Computed values

crystal  symmetry  theory  result
YCu₂F₈  I422, No. 97  r²SCAN  main component Vzz of the EFG tensor at Y 2.49 ×10²¹ V/m²; EFG asymmetry parameter η at the Y site 0.00; main component Vzz of the EFG tensor at Cu -19.7 ×10²¹ V/m²; EFG asymmetry parameter η at the Cu site 0.03; Cu quadrupolar coupling constant CQ (absolute value) 105 MHz; highest zero-field quadrupole resonance frequency of the Cu nuclei 52.3 MHz
CaLaMg₂Ni  P4/mmm, No. 123  r²SCAN  Ca 3d PDOS at EF (states/eV/Ca atom) 0.42; La 5d PDOS at EF (states/eV/La atom) 0.66; La 4f PDOS at EF (states/eV/La atom) 0.11; Ni 3d PDOS at EF (states/eV/Ni atom) 0.24